First-principles data

Formula	Space group	System	Functional	Remark	Result
tetragonal Sr₄In₂N	I4₁/amd	-	BLYP	-	DOS within ~0.4 eV of EF 0.471 states/eV per atom
tetragonal LaCoGe	P4/nmm	antiferromagnetic order between adjacent (110) planes	r2SCAN	-	DOS within ~0.4 eV of EF 0.620 states/eV per atom; maximum site-projected spin moment 1.336 μB; relative energy (reference: run with ferromagnetic initial moments) -26.44 meV per Co atom
rhombohedral VRe₃Te₈	R3̄m	-	SCAN+rVV10	-	DOS within ~0.4 eV of EF 0.667 states/eV per atom
orthorhombic ordered In₀.₈₇₅Al₀.₁₂₅Sb	Pmm2	-	HSE06	doubtful	DOS within ~0.4 eV of EF 0.330 states/eV per atom
TaSnTeS2Se	Cm	-	rVV10	-	DOS within ~0.4 eV of EF 0.357 states/eV per atom
rhombohedral InSb₃Al₄N₈	R3m	-	mTASK	-	DOS within ~0.4 eV of EF 0.216 states/eV per atom
Au2Cu	Cmmm	-	WC	-	DOS within ~0.4 eV of EF 0.286 states/eV per atom
tetragonal Ta₂MnCuPt₁₂	I4/mmm	biaxially strained by +1% in the (001) plane, cell otherwise fixed	PBEsol	-	DOS within ~0.4 eV of EF 0.633 states/eV per atom; spin polarisation of the electronic states near the Fermi level 10.55 %; maximum site-projected spin moment 3.893 μB; strain-induced change in total energy 5.057 meV atom⁻¹; mean biaxial stress (tension positive) 5.471 GPa
orthorhombic Ag₃GeS₄	Pmn2₁	+1% [001] uniaxial strain	r2SCAN-L	-	DOS within ~0.4 eV of EF 0.619 states/eV per atom
rhombohedral SnIn₆Te₁₀	R3̄m	fixed SnSb₆Te₁₀ cell	r2SCAN+D3(BJ)	-	DOS within ~0.4 eV of EF 0.348 states/eV per atom
triclinic C₂₀H₁₆Br₄InS₈Se₈	P1̄	-	r2SCAN+D3(BJ)	-	DOS within ~0.4 eV of EF 0.068 states/eV per atom
Ti8AgPdZn2	I4/mmm	-0.5% uniaxial strain along [001]	HISS	-	DOS within ~0.4 eV of EF 0.385 states/eV per atom
orthorhombic La₄Sc₄Ge₄CN	Cmmm	-	WC	-	DOS within ~0.4 eV of EF 0.508 states/eV per atom
monoclinic La₃YAu₄Ge₄	C2/m	-	PBEsol	-	DOS within ~0.4 eV of EF 0.481 states/eV per atom
cubic Be₅Fe	F4̄3m	ferromagnetic	N12-SX	-	DOS within ~0.4 eV of EF 0.215 states/eV per atom; spin polarisation of the electronic states near the Fermi level -52.62 %; maximum site-projected spin moment 1.847 μB
tetragonal Au₂Sn₃Pb	P4̄m2	-	GAM	doubtful: the k-mesh, or the interpolation on it, may be too coarse	DOS within ~0.4 eV of EF 0.628 states/eV per atom